Calculated properties

According to HSE06+BSE, ordered BeSe0.25S0.75 (I4mm) has a n at 589 nm including e–h interaction of 2.392.